Crystal  Space group  Method  me* [m_e]
Cu2CoAlO4  P-3m1  r2SCAN  1.38